Crystal  Symmetry  Case  Theory  Remark  Result
c-Hf3N4  -  Pd_Hf, 4.17% Pd doping  AM05  doubtful: the moment doesn't fit the electron count, so bands are partly filled on this k-mesh  net spin magnetization integrated over the cell 0.683 Bohr magnetons; maximum local spin moment 0.235 Bohr magnetons
NaBS2  R-3c  As_S (2-fold site), 1 of 24 replaced  LDA  -  net spin magnetization integrated over the cell 1 Bohr magnetons; maximum local spin moment 0.667 Bohr magnetons
AgRb5Sb2  R-3m  neutral V_Sb, periodic cell with 32 atoms  MS-PBEl  doubtful: the moment doesn't fit the electron count, so bands are partly filled on this k-mesh  net spin magnetization integrated over the cell 0.750 Bohr magnetons; maximum local spin moment 0.008 Bohr magnetons
SiC2N4  Pn-3m  Ag_Si, 1 of 4 replaced  mBEEF  -  net spin magnetization integrated over the cell 1 Bohr magnetons; maximum local spin moment 0.127 Bohr magnetons
KPF6  R-3  O_F, 16.7% O doping  TASK  -  net spin magnetization integrated over the cell 1 Bohr magnetons; maximum local spin moment 0.778 Bohr magnetons
rhombohedral TiBaO3  R3m  Na_Ba, 1 of 9 replaced  GGA-PBEsol  doubtful  net spin magnetization integrated over the cell 0.972 Bohr magnetons
Al2GaIn3P6  Pm  neutral V_P (site 6 of 6), periodic cell with 24 atoms  LDA  doubtful  net spin magnetization integrated over the cell 0.000 Bohr magnetons; maximum local spin moment 0.000 Bohr magnetons
MnSr2Ge2O7  P-421m  neutral Ge_Sr, periodic cell with 48 atoms  r²SCAN  -  net spin magnetization integrated over the cell 20 Bohr magnetons; maximum local spin moment 4.168 Bohr magnetons
In6P4AsSb  P3m1  Ge_As, 1 of 4 replaced  r²SCAN  doubtful: the moment doesn't fit the electron count, so bands are partly filled on this k-mesh  net spin magnetization integrated over the cell 0.556 Bohr magnetons; maximum local spin moment 0.062 Bohr magnetons
zinc-blende MgSe  F-43m  Cr substituting for Mg, 6.25% Cr  GGA-PBEsol  -  net spin magnetization integrated over the cell 4.001 Bohr magnetons; maximum local spin moment 3.497 Bohr magnetons
AlLaLi2O4  I-42m  Cd_Li, 1 of 8 replaced  r²SCAN  -  net spin magnetization integrated over the cell 1 Bohr magnetons; maximum local spin moment 0.150 Bohr magnetons
GdSiO  C2/m  neutral Si vacancy, 24-atom cell  r²SCAN  doubtful  net spin magnetization integrated over the cell 0.625 Bohr magnetons; maximum local spin moment 6.916 Bohr magnetons
NbSe2Cl2  P-1  Ti substituting for Nb, 1 in 6  PBEsol+SOC  -  net spin magnetization integrated over the cell 0.997 Bohr magnetons; maximum local spin moment 0.401 Bohr magnetons; maximum magnitude of the site-projected orbital moment 0.004 Bohr magnetons
Al3GaIn3P7  Cm  neutral V_In (site 1 of 3), periodic cell with 42 atoms  r²SCAN  doubtful  net spin magnetization integrated over the cell 1.046 Bohr magnetons
RhAuO2  P63/mmc  neutral Au_Rh, periodic cell with 32 atoms  AK13  -  net spin magnetization integrated over the cell 1.992 Bohr magnetons; maximum local spin moment 0.770 Bohr magnetons
chalcopyrite MgSiAs2  I-42d  Sn_As, 5% Sn doping  r²SCAN  -  net spin magnetization integrated over the cell 1 Bohr magnetons; maximum local spin moment 0.202 Bohr magnetons